Computed values

Within a mean-field microkinetic model on r2SCAN+rVV10//rev-vdW-DF2 (worse than guessing on published processes), three-step thermal ALD of Rh on the Rh(211) surface with sequential Rh(CH<sub>2</sub>CHCH<sub>2</sub>)(CO)<sub>2</sub>, O<sub>3</sub> and H<sub>2</sub> exposures (doses: 10 Pa for 2 s then 100 Pa for 10 s then 100 Pa for 10 s, with 5 s purges) (remark: this model missed its lab check; every site acts as a step edge in the model; the precursor already loosens a ligand as it lands; the model has no sink for the precursor's carbon, so any that stays limits growth; the slab's lower magnetic state isn't used; self-limited growth) is found to have a net growth per cycle (GPC) of Rh at 100 °C of 1.2 atoms/nm², a net growth per cycle (GPC) of Rh at 200 °C of 4.3 atoms/nm², a net growth per cycle (GPC) of Rh at 300 °C of 18 atoms/nm² and a net growth per cycle (GPC) of Rh at 400 °C of 14 atoms/nm².